At the optPBE-vdW level, the Ti_{Fe} defect in FeSn2 in No. 140 (with 12.5% titanium) (remark: not the ground state) shows an electronic DOS in a window of about ±0.4 eV centered on the Fermi energy of 0.692 states/eV per atom, a spin polarization near EF of -25.18 %, a total spin magnetic moment of the cell of 11.26 Bohr magnetons and a maximum spin magnetic moment on a single atom of 2.040 Bohr magnetons.